Compound	Case	Theory	Surface energy [J/m²]	observed
(110) Mg1 O1 surface	13.5-Å-thick slab	GGA-PBE	2.14	Mg1 O1 (Fm-3m): mean surface energy = 1.04 J/m² (total surface energy, extrapolated to 0 K, heat of solution)